DFT results

r²SCAN ΔSCF run on underdense amorphous InGaZnO4 of density 4.75 g/cm³, In atom (neighbours O at 2.09, 2.18, 2.21, 2.29 and 2.29 Å; nearest metal Ga at 2.96 Å; 1.85 Å from the defect) at an O vacancy (charge +2; the missing O was bonded to 2 In and 1 Ga; nearest metals In at 1.9 Å, In at 2.5 Å, Ga at 2.7 Å, Ga at 3.4 Å and In at 3.8 Å) (remark: not checked against measurements; a learned potential made the glass; without the cell's charged background, about 0.2 eV higher per unit of positive charge) finished: In 3d core-level binding energy shift relative to the In average in the defect-free film = 1.08 eV
r²SCAN on r²SCAN+rVV10 geometries run on 2H-WSe2 (space group P63/mmc) with Nb replacing 2% of the W atoms (3.2×10²⁰ cm⁻³), layered bulk, periodic dopants (q = 0), undoped r2SCAN+rVV10 cell, w/o SOC (remark: not checked against measurements) finished: free-hole count per dopant = 1
transition-state theory on rev-vdW-DF2//r²SCAN+rVV10 run on amorphous WO3 with 4.1 × 10¹⁴ OH/cm² (model of W native oxide), (dimethylamino)trimethylsilane adsorbed, surface cell area 1.46 nm², p = 10 Pa (remark: not checked against measurements; one patch of a glass that a learned potential made) finished: log10 of the equilibrium fractional coverage of the molecular (non-dissociated) precursor state at 250 °C, ignoring its reactions = -9.8
r²SCAN+rVV10 run on vertical heterostructure of one SnS2 monolayer on one polar α-In2Se3-type Ga2Se3 monolayer, 1×1 SnS2 on the octahedral side of a 1×1 polar layer, the latter strained to match with its dipole pointing away from the interface (remark: not checked against measurements) finished: valence-band offset ΔE_v (SnS2 minus polar layer) = -1.002 eV, energy of the highest SnS2 valence state with respect to the vacuum underneath the polar layer = -5.724 eV, E_CBM(SnS2) − E_CBM(polar layer) = -0.378 eV, SnS2 CBM referenced to the vacuum level on the polar-layer side = -3.770 eV
PBEsol on r²SCAN+rVV10 geometries run on interstitial O at the 180° domain wall on (010) in polar orthorhombic (Pca21) Hf0.5Zr0.5O2, tetragonal pattern continued through the wall, zero offset of the polar layers, cation order of alternating c planes, one defect (q = -2) per 53 Å² of wall, located at (0, 0, 0.5) in the cell of the nonpolar parent (remark: not checked against measurements; the defect partly reverses its neighbours; the defect changes its form as the wall passes; a layer can be half reversed, so the wall's places are only nominal; the extra O can hold its layer partly reversed; the wall slides freely from some places; the wall is held partway through a step, so it depends on the defects' spacing; uncorrected for its images' field, which can attract the wall) finished: defect–wall interaction energy, with attraction counted as positive = 0.072 eV
DFT-r2SCAN run on monoclinic (P21/c) Hf0.5Zr0.5O2 with Gd on 6.25% of the cation sites, Ga on 6.25% of the cation sites and compensating vacancies on 3.12% of the O sites, stress-free, one quasi-random Hf14Zr14Gd2Ga2O62 cell (remark: not checked against measurements) finished: tr(ε_∞)/3 = 4.58
HSE06 on r²SCAN geometries run on amorphous In-Ga-Zn oxide (In:Ga:Zn = 4:2:3), In atom (bonded to 6 O at 2.13 to 2.28 Å), defect-free, quenched sample 4 (remark: such values missed their lab check, which had only other elements; a learned potential made the glass) finished: ¹¹⁵In NMR quadrupolar coupling parameter C_Q = -138 MHz
DFT-HSE06 run on zinc blende GaP (F-43m), P vacancy, charge +2, spin 1/2, about C3v symmetry, nucleus: Ga with 3 P at 2.31 Å, with the most spin, mean of 3 alike (remark: this charge is never the stable one; the isotropic part lacks core polarization) finished: isotropic hf interaction constant a of ⁶⁹Ga = 68.7 MHz, b(⁶⁹Ga) (axial hf term, A∥ = a + 2b) = 29.5 MHz